DFT results

[DFT-r2SCAN] AlPdAu6 (space group I4/mmm, #139): ρ = 16.29 g/cm3, average distance from each atom to its closest neighbor = 2.813 Å, unit-cell edge length a = 4.012 Å, lattice parameter c = 16.66 Å, mean distance d_avg of the 12 nearest atoms from the Al site = 2.814 Å
[DFT-PBEsol] BaCuIn5 (space group P4/mmm, #123): ρ = 7.235 g/cm3, average distance from each atom to its closest neighbor = 2.969 Å, unit-cell edge length a = 4.782 Å, lattice parameter c = 7.778 Å, mean distance d_avg of the 8 nearest atoms from the Cu site = 2.804 Å
[DFT-r2SCAN] RbK2Cu3Cl6 (space group C2/m, #12): ρ = 2.126 g/cm3, average distance from each atom to its closest neighbor = 2.365 Å, unit-cell edge length a = 8.449 Å, lattice parameter b = 14.64 Å, lattice parameter c = 7.697 Å, lattice parameter β (conventional cell) = 111.5 deg
[DFT-HSE06] Zn2InNO2 (space group Cmc21, #36): ρ = 6.151 g/cm3, average distance from each atom to its closest neighbor = 2.006 Å, unit-cell edge length a = 10.11 Å, lattice parameter b = 5.786 Å, lattice parameter c = 5.381 Å, mean distance d_avg of the 4 nearest atoms from the In site = 2.113 Å
[DFT-r2SCAN] Pb3SnSe4 (space group P4/mmm): ρ = 7.566 g/cm3, average distance from each atom to its closest neighbor = 3.051 Å, unit-cell edge length a = 4.339 Å, lattice parameter c = 12.31 Å, mean distance d_avg of the 6 nearest atoms from the Se site = 3.071 Å
[DFT-r2SCAN] NbWTa2Si4 (space group Pmm2, #25): ρ = 9.928 g/cm3, average distance from each atom to its closest neighbor = 2.582 Å, unit-cell edge length a = 2.951 Å, lattice parameter b = 7.617 Å, lattice parameter c = 5.589 Å, mean distance d_avg of the 12 nearest atoms from the Ta site = 2.865 Å
[DFT-r2SCAN] Mg3Cd3Pt4Au2 (space group I4/mmm): ρ = 12.96 g/cm3, average distance from each atom to its closest neighbor = 2.791 Å, unit-cell edge length a = 4.223 Å, lattice parameter c = 22.77 Å, mean nearest-neighbour (NN) distance of magnesium for a coordination number of 12 = 2.889 Å, mean nearest-neighbour (NN) distance of cadmium for a coordination number of 12 = 2.888 Å
[DFT-r2SCAN] Zr2HgN (space group Cmcm): ρ = 9.790 g/cm3, average distance from each atom to its closest neighbor = 2.399 Å, unit-cell edge length a = 3.293 Å, lattice parameter b = 17.89 Å, lattice parameter c = 4.571 Å, mean distance d_avg of the 2 nearest atoms from the Hg site = 2.825 Å
[DFT-r2SCAN] SrPdAuSiGe (space group C2): ρ = 8.243 g/cm3, average distance from each atom to its closest neighbor = 2.662 Å, mean nearest-neighbour (NN) distance of silicon for a coordination number of 5 = 2.502 Å, mean nearest-neighbour (NN) distance of germanium for a coordination number of 5 = 2.590 Å
[DFT-r2SCAN] ZnIn4Sb4S (space group R3m, #160): ρ = 5.349 g/cm3, average distance from each atom to its closest neighbor = 2.699 Å, unit-cell edge length a = 4.536 Å, lattice parameter c = 54.55 Å, mean distance d_avg of the 4 nearest atoms from the Sb site = 2.792 Å
[DFT-r2SCAN] WC-type HfS (space group P-6m2, #187): ρ = 10.21 g/cm3, average distance from each atom to its closest neighbor = 2.605 Å, unit-cell edge length a = 3.393 Å, lattice parameter c = 3.435 Å, mean distance d_avg of the 6 nearest atoms from the Hf site = 2.605 Å; vs measured: a = 3.375, c = 3.435 Å (hexagonal)
[DFT-r2SCAN] Ba2C2Te (space group C2/m, #12): ρ = 4.504 g/cm3, average distance from each atom to its closest neighbor = 2.381 Å, unit-cell edge length a = 8.850 Å, lattice parameter b = 4.659 Å, lattice parameter c = 8.220 Å, lattice parameter β (conventional cell) = 112.0 deg
[DFT-r2SCAN] Al3PSb2 (space group P3m1, #156): ρ = 3.739 g/cm3, average distance from each atom to its closest neighbor = 2.529 Å, unit-cell edge length a = 4.190 Å, lattice parameter c = 20.76 Å, mean distance d_avg of the 4 nearest atoms from the Al site = 2.579 Å
[DFT-r2SCAN] BaAl2S4 (space group I422, #97): ρ = 2.952 g/cm3, average distance from each atom to its closest neighbor = 2.407 Å, unit-cell edge length a = 7.812 Å, lattice parameter c = 5.890 Å, mean distance d_avg of the 8 nearest atoms from the Ba site = 3.301 Å
[DFT-r2SCAN] Sc2CdSi2 (space group P4/mbm, #127): ρ = 4.640 g/cm3, average distance from each atom to its closest neighbor = 2.592 Å, unit-cell edge length a = 6.868 Å, lattice parameter c = 3.923 Å, mean distance d_avg of the 4 nearest atoms from the Cd site = 2.739 Å
[DFT-PBEsol] La2Ru3Mn (space group R-3m, #166): ρ = 9.739 g/cm3, average distance from each atom to its closest neighbor = 2.783 Å, unit-cell edge length a = 5.446 Å, lattice parameter c = 12.67 Å, mean distance d_avg of the 6 nearest atoms from the Mn site = 2.632 Å
[DFT-r2SCAN] Cd2Sn2P3Sb (space group C2): ρ = 5.086 g/cm3, average distance from each atom to its closest neighbor = 2.577 Å, unit-cell edge length a = 13.33 Å, lattice parameter b = 6.060 Å, lattice parameter c = 6.122 Å, lattice parameter β (conventional cell) = 116.6 deg
[DFT-HSE06] KC (space group Immm): ρ = 1.605 g/cm3, average distance from each atom to its closest neighbor = 2.131 Å, lattice parameter b = 6.029 Å, lattice parameter c = 7.338 Å, mean distance d_avg of the 6 nearest atoms from the K site = 3.057 Å; vs measured: KC (I41/acd): density 1.62 g/cm³ (X-ray)
[DFT-r2SCAN] NbVCN (space group P-6m2, #187): ρ = 6.898 g/cm3, average distance from each atom to its closest neighbor = 2.162 Å, unit-cell edge length a = 2.945 Å, lattice parameter c = 10.89 Å, mean distance d_avg of the 6 nearest atoms from the V site = 2.120 Å
[DFT-r2SCAN] Mg2Cd2ZnS5 (space group Cm, #8): ρ = 3.600 g/cm3, average distance from each atom to its closest neighbor = 2.423 Å, unit-cell edge length a = 13.34 Å, lattice parameter b = 4.014 Å, lattice parameter c = 9.867 Å, lattice parameter β (conventional cell) = 119.4 deg
[DFT-r2SCAN] scheelite LuNbO4: ρ = 7.731 g/cm3, average distance from each atom to its closest neighbor = 1.944 Å, unit-cell edge length a = 5.134 Å, lattice parameter c = 10.82 Å, mean distance d_avg of the 4 nearest atoms from the Nb site = 1.876 Å
[DFT-r2SCAN] Ca3MgAs2N6 (space group P1, #1): ρ = 3.672 g/cm3, average distance from each atom to its closest neighbor = 1.952 Å, unit-cell edge length a = 5.087 Å, lattice parameter b = 6.218 Å, lattice parameter c = 6.238 Å, mean nearest-neighbour (NN) distance of magnesium for a coordination number of 4 = 2.141 Å
[DFT-HSE06] Hf2ZrSiO8 (space group I-42m): ρ = 7.903 g/cm3, average distance from each atom to its closest neighbor = 1.880 Å, unit-cell edge length a = 4.941 Å, lattice parameter c = 10.40 Å, mean distance d_avg of the 4 nearest atoms from the Si site = 1.660 Å
[DFT-r2SCAN] GaIn3N3As (space group P3m1): ρ = 6.452 g/cm3, average distance from each atom to its closest neighbor = 2.148 Å, unit-cell edge length a = 3.601 Å, lattice parameter c = 12.17 Å, In-site bond distance averaged over the first neighbor shell = 2.177 Å